Simulation summary

Crystal, Symmetry, Functional, Remark, Result
ZrInTe2, "R3m, #160", r2SCAN+rVV10, -, "color coordinate L* 65; CIELAB a* (+ red, − green) 5; b* (CIELAB color) -3; CIELAB chroma C* 6"
CaTi2O5, Pmmn, DFT (r2SCAN), -, 3d orbital population per Ti atom (occupied states) 2.0; centre of gravity of the occupied Ti 3d states with respect to the top of the valence band -2.47 eV; 2p orbital population per O atom (occupied states) 5.0; centre of gravity of the occupied O 2p states with respect to the top of the valence band -1.76 eV
BaAl2SnS6, C2/c, r2SCAN+rVV10, -, C46 10.2 GPa
MoP3O9, "Cc, #9", r2SCAN+U, -, mean Mo spin moment together with the spin it induces in its surroundings 3 Bohr magnetons
Al4Pd4Ca3, "I-43m, #217", DFT (r2SCAN), -, d_NN(Pd–Al) 2.43 angstrom; d_NN(Ca–Pd) 3.17 angstrom
Zn4RuLa2, "P4/nmm, #129", DFT (r2SCAN), -, mean atomic volume 19.9 Å³ per atom
LaMgCuZn, F-43m, DFT (r2SCAN), "metallic, and in good metals electrons carry most of the heat", electronic part of the thermal conductivity at 300 K derived from the electrical resistivity via the W–F law 19 W/mK; Pugh ratio (K/G) 2.54; longitudinal sound velocity v_L 3.99 km s⁻¹; shear sound velocity 2.03 km s⁻¹; average sound velocity 2.27 km s⁻¹; Debye temperature θ_D 245 K; minimum lattice thermal conductivity κ_min 0.59 W/mK
Nb2ZrSb, "Cmcm, #63", DFT (r2SCAN), -, "optical dielectric constant (real part, 633 nm) 1.5; ε_2 at 633 nm 20"